DFT results

DFT (LDA) predicts that a (001) film of CoFe (about 8 Å thick ({110} on the underlying cubic axes)) has a work function of 5.2 eV.
PET-OMat-S (machine-learned potential) predicts that Mg substituting for Cu in chalcopyrite CuGaSe2 (I-42d) (under -1.6% of biaxial strain in the (001) plane, 1 in 8) has a substitution energy of -1.0 eV.
r²SCAN+rVV10 predicts that a (1 0 0)-oriented surface of rutile VO2 (P4_2/mnm, No. 136) (4.5 Å thick film) (remark: doubtful: differences from other cells or methods may come from unequal k-meshes, smearings or other settings) has a largest spin moment on one atom of 0.819 μB.
DFT-PBEsol gives SrPbF4 (R-3m, No. 166) a bulk modulus of 75 GPa.
LDA (VWN) predicts that RhCo (P-6m2, No. 187) has a theoretical band gap of 0.0 eV.
DFT-PBEsol predicts that neutral Ga_Au in AuGaAl (I-4m2, No. 119) (biaxially strained by +4.5% in the (001) plane, cell of 24 atoms) has a mean outward shift of the defect site's first shell of neighbours of 0.039 Å and a largest shift of a host atom of 0.083 Å.
DFT-PBEsol predicts that P_O (1-fold site) in ScTlMo2O8 (P-3m1, No. 164) (12.5% P-doped) has a mean distance from the doped site to its nearest neighbour of 2.312 Å and a change in volume per atom of 4.771 %.
DFT-r2SCAN gives a (11-20)-oriented surface of wurtzite MgTe (11.5 Å thick film) an electron affinity of 2.8 eV.
DFT-PBE predicts that a (110) surface slab of Ni (about 9 Å thick, with palladium in place of the outermost nickel) has a density of states within about 0.2 eV of the Fermi level of 1.630 states/eV per atom, a spin polarisation near the Fermi level of -72.74 % and a largest spin moment on one atom of 0.751 μB.
vdW-DF predicts that a (0 0 1)-oriented surface of cristobalite-type GeO2 (P4_12_12, No. 92) (10.8 Å thick film) has a theoretical smallest direct gap of 2.320 eV. When bulk GeO2 (rutile, P42/mnm) is measured, the band gap is 4.68 eV.
DFT-PBEsol gives Si_Ga in a sheet of InGaSe2 (substituted fraction x = 1/9) a theoretical widest gap near the Fermi level of 1.354 eV and a theoretical gap between filled and empty levels of 0.000 eV.
DFT-PBE gives Ti_Ta in TaNbN2 (Pmc2_1, No. 26) (12.5% Ti-doped) a lattice constant a of 3.215 Å, a lattice constant b of 5.696 Å, a lattice constant c of 5.675 Å, a mean distance from the doped site to its 4 nearest neighbours of 2.070 Å and a change in volume per atom of -0.238 %.
DFT-PBE gives a (0 1 0)-oriented surface of monoclinic Cu2SnS3 (11.6 Å thick film) a surface energy of 0.4 J/m².
r²SCAN+D3(BJ)-ATM+SOC gives neutral V_Hf in TiP-type HfP (P6_3/mmc, No. 194) (32-atom supercell, Hf-rich conditions) (remark: doubtful: it includes the strain energy of another functional's geometry) a defect formation energy of 3.4 eV.
DFT-r2SCAN gives Sn (P6_3/mmc, No. 194) a lattice constant a of 4.637 Å and a lattice constant c of 15.20 Å.
DFT-PBE predicts that HfNb2VC4 (R3m, No. 160) has a lattice constant a of 3.153 Å, a lattice constant c of 30.71 Å, a density of 8.731 g/cm³, a mean distance to the nearest neighbour of 2.207 Å and a shortest distance between two atoms of 2.144 Å.